DFT results

- HfTi2V3N6 (C2/m), -1% uniaxial strain along [001]: PET-OMAD-S (machine-learned potential) energy relative to the unstrained structure 1.527 meV atom⁻¹, uniaxial stress σ (positive in tension) -5.365 GPa
- AlB5N6 (P-62m), -4.5% strain along the [1-100] axis, no transverse cell relaxation: GFN1-xTB (tight binding) (remark: doubtful) me* 1.16 m0